Computed values

Calculations on trigonal Cd₂ZnBe₃Se₃Te₃ (space group No. 157) with DFT-PBEsol yield an energy of formation of -0.48 eV/atom.
Calculations on monoclinic Ni₂PtIrSi₄ (space group No. 6) with TPSS (remark: doubtful: it includes the strain energy of another functional's geometry) yield an energy of formation of -0.58 eV/atom.